Calculated properties

compound & space group & functional & lowest optical phonon frequency at Γ (imaginary shown as negative) [cm⁻¹] \\
\hline
Zr2CoSi2 (zirconium cobalt silicide) & No. 12 & r²SCAN & 127.5 \\